| crystal | space group | system | functional | remark | substitution energy [eV] |
|---|---|---|---|---|---|
| TaNbMoCr | F-43m | W_Mo defect, 1 of 8 replaced | GGA-PBEsol | - | 0.2 |
| BaZn6Si2 | P4/mmm | Cd_Zn defect (12-fold site), 1 of 24 replaced | r2SCAN meta-GGA | - | 0.1 |
| Ti3Sn | Pm-3m | Ca substituting for Sn, 1 in 8 | TM | doubtful: it includes the strain energy of another functional's geometry | 3.9 |
| In2HfSe3 | P21/m | Pb_In defect (6-fold site), 1 of 8 replaced | SOGGA11 | doubtful: it includes the strain energy of another functional's geometry | 0.1 |